{"compound": "monoclinic Li2HfWN4", "space_group": "Pc", "method": "DD-r2SCANH with spin-orbit coupling", "DD-r2SCANH minimum direct gap minus fundamental gap [eV]": 0.43}
{"compound": "rhombohedral ordered In0.75Ga0.25S", "space_group": "R3m", "method": "r2SCAN+rVV10", "K0 [GPa]": 32}
{"compound": "hexagonal RbNaMo2O4", "space_group": "P6_3/mmc", "method": "r2SCAN+U", "magnetic moment [Bohr magnetons per atom]": 0.00}
{"compound": "rhombohedral thallium bismuth diselenide", "space_group": "R-3m", "method": "r2SCAN+rVV10", "atomic volume [Å^3/atom]": 29.5}
{"compound": "B2 yttrium monoantimonide", "method": "r2SCAN+rVV10", "magnetic moment [Bohr magnetons per atom]": 0.00}
{"compound": "orthorhombic CuNi3O4", "space_group": "Cmmm", "method": "harmonic phonons (r2SCAN+U, with PBEsol+U's Born charges)", "softest zone-centre optic mode frequency (r²SCAN+U, negative when imaginary) [cm-1]": 158, "r2SCAN+U maximum zone-center phonon frequency without the nonanalytic correction [cm-1]": 541, "min ωph(q) over cell-doubling q (r2SCAN+U, < 0 if imaginary) [cm-1]": 107, "frequency of the most unstable phonon mode from r²SCAN+U (negative, or 0 if all modes are stable) [cm-1]": 0, "highest r2SCAN+U phonon frequency [cm-1]": 558, "average phonon frequency (r2SCAN+U) [cm-1]": 314}
{"compound": "orthorhombic ordered Hf0.5Zr0.5Au3", "space_group": "Pmm2", "method": "revTPSS", "magnetic moment [Bohr magnetons per atom]": 0.00}
{"compound": "hexagonal LiAgCo2O4", "space_group": "P6_3/mmc", "method": "r2SCAN+U", "G [GPa]": 69, "E-modulus [GPa]": 184}
{"compound": "hexagonal Pa3Tc2RuSn3", "space_group": "P-62m", "method": "r²SCAN", "transport spin polarisation Pt (negative for minority spin) [%]": 0.00, "smallest principal value of the plasma frequency tensor [eV]": 1.85, "largest plasma energy ħω_p along any direction [eV]": 2.18, "resistivity–mean free path product [10⁻¹⁶ Ω m²]": 27.7, "resistivity–mean free path product along the most favorable axis [10⁻¹⁶ Ω m²]": 24.3, "product of bulk resistivity and mean free path along the least favourable axis [10⁻¹⁶ Ω m²]": 29.8}
{"compound": "orthorhombic SrMgCd2O4", "space_group": "Pmn2_1", "method": "r²SCAN", "atomic volume [Å^3/atom]": 16.0}
{"compound": "orthorhombic W3O6(P2O7)", "space_group": "Amm2", "method": "r2SCAN+rVV10", "calculated density [g cm⁻³]": 5.51, "energy above the convex hull of competing phases [meV atom⁻¹]": 35, "cohesive energy [eV per atom]": 6.17, "density of states at the Fermi level [per eV per atom]": 0.14}
{"compound": "Ca2Y3N4", "space_group": "R-3m", "method": "r²SCAN", "K0 [GPa]": 80}
{"compound": "rhombohedral CaYTa2O3N3", "space_group": "R3", "method": "HSE06", "static dielectric constant": 111.6}
{"compound": "hexagonal CaSiTeO6(0001)", "space_group": "P6_322", "method": "r²SCAN", "surface energy γ [J/m^2]": 1.14}
{"compound": "chalcopyrite cadmium silicon diarsenide", "method": "r2SCAN+rVV10", "effective hole mass mh* along the direction of largest mass [m0]": 0.45, "vertical energy spacing from the valence band edge to the next band below [eV]": 0.29, "smallest separation ΔE_min to the next band for near-edge hole states [eV]": 0.21, "absolute VBM offset between spin channels [eV]": 0.00}
{"compound": "orthorhombic FeCoB(311)", "space_group": "Fmmm", "method": "r²SCAN", "work function [eV]": 4.94}
{"compound": "orthorhombic CuPd3O4", "space_group": "Cmmm", "method": "r2SCAN+rVV10", "atomic volume [Å^3/atom]": 11.9}
{"compound": "RbCuTeS3", "space_group": "P21/c", "method": "r2SCAN+rVV10", "K0 [GPa]": 24}
{"compound": "zeta-dimanganese nitride", "space_group": "Pbcn", "method": "r2SCAN, from the optical spectrum", "plasma frequency ωp of the free electrons [eV]": 1.64}
{"compound": "TeO2", "space_group": "P212121", "method": "r2SCAN+rVV10", "K0 [GPa]": 35, "experimental value": "TeO2 (tetragonal, P41212): bulk modulus 46.75 GPa (298 K, isothermal, Hill average from single-crystal constants, ultrasonic pulse)"}
{"compound": "rhombohedral SnBiPSe", "space_group": "R3m", "method": "r²SCAN", "atomic volume [Å^3/atom]": 26.7}
{"compound": "α-GeSe", "space_group": "Pnma", "method": "optB86b-vdW", "magnetic moment [Bohr magnetons per atom]": 0.00}
{"compound": "RbNbSe3", "space_group": "P212121", "method": "r2SCAN+rVV10", "G [GPa]": 14, "E-modulus [GPa]": 35}
{"compound": "monoclinic Sb4O4BrF3(001)", "space_group": "Pm", "method": "r2SCAN+rVV10", "surface energy γ [J/m^2]": 0.14}